DFT results

crystal	case	method	remark	electron Schottky barrier height with polarization pointing away from the interface [eV]	Φ_n (P pointing toward the interface) [eV]	p-type Schottky barrier with polarisation pointing away from the interface [eV]	hole barrier height for polarization directed toward the interface [eV]
(0001)-oriented wurtzite Al0.67Sc0.33N between shorted (111)-oriented platinum electrodes	8 cation planes thick, ordered alloy with zigzag chains of the rarer cation, fcc Pt strained to fit the film, abrupt single-domain model, with Ga in place of all the outermost cations at its top interface, polarized toward the top interface	PBEsol with a finer k-mesh on r²SCAN+rVV10 geometries	the same calculation in HSE06 missed its lab check	1.46	1.91	1.34	0.89
MFM capacitor at 0 V (ferroelectric: Pca21 Hf0.5Zr0.5O2 (111), both electrodes: Ir (111))	6 cation planes thick, ordered alloy, fcc Ir strained to fit the film, abrupt single-domain model, polarization counted from cubic fluorite, with 1 O removed for each outermost cation at its top interface, polarized toward the top interface	LDA on r²SCAN+rVV10 geometries	the same calculation in HSE06 missed its lab check	1.65	1.09	2.28	2.83